wurtzite ZnSe (P63mc)
functional: DFT (LDA)
calculated direct band gap: 0.925 eV
experimental value: band gap 2.8 eV (wurtzite, 0 K, direct)

Ga2SeS (R3m)
functional: r2SCAN+D3(BJ)
calculated direct band gap: 1.572 eV